{"formula": "K2FeGaF7", "sg": "Imma", "xc": "PBE+U", "largest atomic spin magnetic moment [μB]": 3.790}
{"formula": "Na₂CoGeO₄", "sg": "Pmn2₁", "case": "spins ferromagnetic", "expt.": "Na2CoGeO4 (phase not stated): ordered moment = 3 μB (for Co, 1.2 K)", "xc": "PBEsol", "largest atomic spin magnetic moment [μB]": 2.421}
{"formula": "LaNdO3", "sg": "P3m1", "xc": "PBEsol", "largest atomic spin magnetic moment [μB]": 2.795}
{"formula": "Sr₄Mn₆WO₁₆", "sg": "I-4m2", "xc": "r2SCAN", "largest atomic spin magnetic moment [μB]": 3.750}
{"formula": "cubic LaCoO₃", "sg": "Pm-3m", "case": "at 3 GPa", "xc": "r2SCAN", "largest atomic spin magnetic moment [μB]": 0.001}
{"formula": "LiV₆O₁₅", "sg": "Cm", "xc": "r2SCAN", "largest atomic spin magnetic moment [μB]": 0.740}
{"formula": "CuFeHf₂O₆", "sg": "R3", "xc": "PBE+U", "largest atomic spin magnetic moment [μB]": 4.167}
{"formula": "EuVGe₃", "sg": "P6₃/mmc", "xc": "PBE+U", "largest atomic spin magnetic moment [μB]": 6.690}
{"formula": "Mn₃Pt₂₀P₆", "sg": "Fm-3m", "xc": "PBE", "largest atomic spin magnetic moment [μB]": 4.250}
{"formula": "Pb₂TiTaO₆", "sg": "P4/mmm", "xc": "LDA", "remark": "doubtful", "largest atomic spin magnetic moment [μB]": 0.001}
{"formula": "VWO₅", "sg": "Cc", "xc": "PBE", "largest atomic spin magnetic moment [μB]": 0.868}
{"formula": "MgNiFe₄O₈", "sg": "R3m", "case": "-2.4% biaxial strain in the (0001) plane", "xc": "LDA+U", "remark": "not the ground state", "largest atomic spin magnetic moment [μB]": 4.188}